[PBE0-D3(BJ)//ωB97X-D3(BJ)] the gas-phase dissociative ionization e⁻ + GeH2(NH2) → GeH2 + NH2⁺ + 2 e⁻ (remark: not checked against measurements): thermochemical threshold energy at 0 K = 13.69 eV
[DFT-r2SCAN] amorphous InGaZnO4 (a-InGaZnO4), O atom (bonded to 1 Ga and 3 Zn; 2.98 Å from the defect) at an O vacancy holding two H (charge 0; as two H on metals; the missing O was bonded to 3 In and 1 Zn; nearest metals Zn at 1.9 Å, In at 2.2 Å, In at 2.2 Å, In at 2.3 Å and Zn at 3.0 Å) (remark: such values missed their lab check; a learned potential made the glass; the sign means little, as η is near 1): quadrupole coupling C_Q of ¹⁷O = -2.01 MHz, field-gradient asymmetry η = 0.93
[DFT-HSE06] oxygen vacancy near the a-HfO2/a-In2O3 interface, 6.5 Å into the amorphous In2O3 from interface 2, total charge +1, reaction: H in the O vacancy → the vacancy + H on a nearby anion (remark: one path at one site in one model; not checked against measurements): forward barrier = 1.32 eV, reverse barrier = 2.16 eV, reaction energy (final less initial state) = -0.84 eV
[DFT-PBEsol] wurtzite AlN with 16.7% Lu on the cation sublattice, (0001) film at -3% biaxial strain, one quasi-random Al40Lu8N48 cell, uniform polarization reversal through the layered hexagonal structure (remark: not checked against measurements): switching barrier = 578.2 meV per formula unit, energy of the reversed state relative to the start, with the dopants left in place = 3.9 meV per formula unit, spontaneous polarization (half the charge switched along c) = 137.2 μC/cm²
[rev-vdW-DF2//r2SCAN+rVV10] initially bare Al(100), after adsorbing 0.8 O per nm², reaction H2O(g) → O(surface) + H2(g), 1.27 nm² cell (remark: r2SCAN+rVV10 missed its lab check; a rebuilt layer, which a real surface needn't reach): mean reaction energy (from zero up to this coverage) = -1.77 eV
[HSE06 on r2SCAN+rVV10 geometries] Mn-doped tetragonal (P42/nmc) HfO2 with Mn on 6.25% of cation sites and compensating vacancies on 3.12% of O sites, stress-free, one quasi-random Hf30Mn2O62 cell (remark: the same calculation in r2SCAN+rVV10 missed its lab check; the tetragonal cell is distorted, and is tetragonal only on average): energy relative to the polar Pca21 phase = 11.2 meV per formula unit
[DFT-PBEsol] NH2/OH/NH-terminated amorphous Si2N2O (1.7, 3.4 and 3.4 groups/nm², respectively), band of the O-H stretch of hydrogen-bonded OH bonded to Si (mixed with the N-H stretch of hydrogen-bonded NH bonded to two Si; the lower in wavenumber of 2 such; one mode per cell), 1.2 nm² cell (remark: not checked against measurements; one small patch, and a learned potential made the glass): infrared intensity (per cell, field normal to the surface) = 33 km/mol
[RPBE//r2SCAN+rVV10] hydrogen-covered silicon (110) surface, neutral Bi atom on Si's site, 1.25 nm² cell (remark: r2SCAN+rVV10 missed its lab check): segregation energy from the sixth atomic layer to the top atomic layer (negative if favourable) = -0.05 eV, segregation energy from the sixth atomic layer to the second atomic layer (negative if favourable) = -0.01 eV, segregation energy from the sixth atomic layer to the third atomic layer (negative if favourable) = 0.00 eV, segregation energy from the sixth atomic layer to the fourth atomic layer (negative if favourable) = -0.02 eV, segregation energy from the sixth atomic layer to the top atomic layer, with that site's H gone to the gas as ½ H2 (negative if favourable) = -1.65 eV